Calculated properties

r2SCAN meta-GGA predicts that Zr₃NiRhPtAl₃ in P6̄, hexagonal has an unscreened Drude plasma frequency ħω_p of 3.21 eV, a smallest eigenvalue of the unscreened plasma frequency tensor of 1.17 eV, a first (lowest) plasmon energy of 16.63 eV, a solar-weighted absorptance of an optically thick sample of 43 %, a visible light transmittance of a 10 nm film of 17 % and a bandwidth of hyperbolic dispersion of 0.46 eV.
r2SCAN meta-GGA predicts that Mg₄PdPtSi₂ in P6̄m2, hexagonal has an unscreened Drude plasma frequency ħω_p of 4.75 eV, a smallest eigenvalue of the unscreened plasma frequency tensor of 2.32 eV, a first (lowest) plasmon energy of 15.31 eV, a solar-weighted absorptance of an optically thick sample of 49 %, a visible light transmittance of a 10 nm film of 26 % and a bandwidth of hyperbolic dispersion of 0.29 eV.
r2SCAN meta-GGA predicts that MgZr2In2 in P4/mbm has an unscreened Drude plasma frequency ħω_p of 2.04 eV, a first (lowest) plasmon energy of 13.59 eV, a −Re(ε)/Im(ε) at a wavelength of 633 nm of 0.07, a solar-weighted absorptance of an optically thick sample of 46 %, a visible light transmittance of a 10 nm film of 30 % and a bandwidth of hyperbolic dispersion of 0.00 eV.
r2SCAN meta-GGA gives ZrCoPdIn in F4̄3m, cubic an unscreened Drude plasma frequency ħω_p of 3.42 eV, a first (lowest) plasmon energy of 13.67 eV, a solar-weighted absorptance of an optically thick sample of 50 %, a visible light transmittance of a 10 nm film of 27 % and an average interband contribution to Im(ε) in the 800–2500 nm range of 25.
r2SCAN meta-GGA gives Y₃Zr₃NiTe₂ in P6̄2m, hexagonal an unscreened Drude plasma frequency ħω_p of 2.47 eV, a smallest eigenvalue of the unscreened plasma frequency tensor of 1.68 eV, a first (lowest) plasmon energy of 16.10 eV, a solar-weighted absorptance of an optically thick sample of 51 %, a visible light transmittance of a 10 nm film of 33 % and a bandwidth of hyperbolic dispersion of 0.00 eV.
r2SCAN+rVV10 predicts that La₂ScZrSb₄ in P2/m, monoclinic has an unscreened Drude plasma frequency ħω_p of 3.23 eV, a smallest eigenvalue of the unscreened plasma frequency tensor of 3.12 eV, a first (lowest) plasmon energy of 14.64 eV, a solar-weighted absorptance of an optically thick sample of 58 %, a visible light transmittance of a 10 nm film of 32 % and a bandwidth of hyperbolic dispersion of 0.00 eV.
r2SCAN meta-GGA gives MgTiB4 in P6/mmm an unscreened Drude plasma frequency ħω_p of 4.49 eV, a smallest eigenvalue of the unscreened plasma frequency tensor of 4.29 eV, a first (lowest) plasmon energy of 20.59 eV, a solar-weighted absorptance of an optically thick sample of 51 %, a visible light transmittance of a 10 nm film of 37 % and a bandwidth of hyperbolic dispersion of 0.00 eV.
r2SCAN meta-GGA gives ThRhSi₃ in I4mm, tetragonal an unscreened Drude plasma frequency ħω_p of 3.98 eV, a smallest eigenvalue of the unscreened plasma frequency tensor of 2.82 eV, a first (lowest) plasmon energy of 16.97 eV, a solar-weighted absorptance of an optically thick sample of 45 %, a visible light transmittance of a 10 nm film of 19 % and a bandwidth of hyperbolic dispersion of 0.00 eV.